Compound, Symmetry, System, Method, Remark, Calculated bandgap energy [eV], measured
Cd2SiO4, I4/mmm, -, LDA (VWN), -, 0.63, -
MgSe, R3m, -, DFT (LDA), -, 2.39, "MgSe (zincblende, F-43m): band gap 4.0 eV"
SeOF2, P21/m, -, HSE06+D3, -, 5.76, -
Mn2N, P63/mmc, at 4 GPa, hybrid DFT (HSE06), -, 0.00, -
K2NaP, F-43m, -, MS2, -, 1.43, -
Si2GeSn, P3m1, -3% biaxial strain in the (10-10) plane, AM05, -, 0.00, -
HfAl2Si, I-4m2, -, hybrid DFT (HSE06), -, 0.00, -
LaYS2, R3m, -, AM05, -, 0.00, -
TiAgGa, Amm2, -, WC, -, 0.00, -
PbHg4SeTe4, R3m, on the lattice of CdHg4SeTe4, rSCAN, doubtful: the gap is so narrow that the bands may be crossed or inverted, 0.08, -
Li2PbGeSe4, I-42m, -, evGW@r2SCAN, doubtful: the result may have an error that comes from the set-up or the analysis, 2.09, -
Ti8Mo2NiPt, I4/mmm, +0.75% biaxial strain in the (100) plane, hybrid DFT (HSE06), -, 0.00, -
Rb2NaP, P63/mmc, -, hybrid DFT (HSE06), -, 0.83, -
SrCaAsCl, R3m, -, hybrid DFT (HSE06), -, 2.10, -
Ga2PN, Cm, -, DFT (LDA), -, 0.00, -
GaB3N4, Pm, on the lattice of ScB3N4, r2SCAN+SOC, -, 1.79, -
Co2InGe2, P-3m1, -, HSEsol, -, 0.00, -
CsRbIn2I6, Cm, on the lattice of CsRbIn2Br6, DSH, -, 3.56, -
MoWSi2C4, P3m1, -, hybrid DFT (HSE06), -, 0.00, -
RbCdPO4, I-4, -, r2SCAN0, -, 6.00, -
In4NP3, R3m, +1% biaxial strain in the (0001) plane, hybrid DFT (HSE06), -, 0.00, -
NbRuAl, Cmcm, -, vdW-DF2, -, 0.00, -
TaAgCu2, Fm-3m, -, WC, -, 0.00, -
LaCu2AsP, I4mm, -, MS1, -, 0.00, -